At the r2SCAN level, a neutral Ga antisite on the Zn site (Ga_{Zn}) (site 1 of 3) in strontium zinc gallium germanide (Sr2Zn4Ga3Ge) (C222) (30-atom supercell, elemental reference states) shows a formation energy of -0.4 eV.

At the SevenNet-l3i5 (machine-learned potential) level, the neutral Br vacancy (V_{Br}) in CoTeBr (Pmmn) (24-atom supercell, elemental reference states) (remark: doubtful: it includes the strain energy of another functional's geometry) shows a formation energy of 1.8 eV.

At the PET-MAD-S 1.6 (machine-learned potential) level, a neutral Sr antisite on the Ca site (Sr_{Ca}) in Sr-Ca-Pt compound SrCa3Pt (Pm-3m) (40-atom supercell, elemental reference states) shows a formation energy of 0.1 eV.

According to HSE06, the neutral Al vacancy (V_{Al}) (site 2 of 2) in Ti-Ni-Al compound Ti12NiAl3 (P4/mmm) (32-atom supercell, elemental reference states) (remark: doubtful: it includes the strain energy of another functional's geometry) has a formation energy of 2.6 eV.

According to PBEsol, a neutral Nb-on-Ta antisite (site 2 of 2) in Ta2NbV2N5 (P3m1) (40-atom cell, from the pure elements) has a formation energy of 0.0 eV.

At the optB88-vdW level, the neutral Sb vacancy (V_{Sb}) in Sr2LaSbO6 (P21/c) (40-atom supercell, elemental reference states) (remark: doubtful: it includes the strain energy of another functional's geometry) shows a formation energy of 11.2 eV.

At the PET-OMat-S (machine-learned potential) level, a neutral Li interstitial (Li_{i}) in Ga4N3P (Pmn21) (32-atom supercell, elemental reference states) shows a formation energy of 0.4 eV.

According to HSE06, a neutral S antisite on the Bi site (S_{Bi}) in yttrium thallium bismuth sulfide (YTl2BiS4) (P2/m) (32-atom supercell, elemental reference states) (remark: doubtful: it includes the strain energy of another functional's geometry) has a formation energy of 3.0 eV.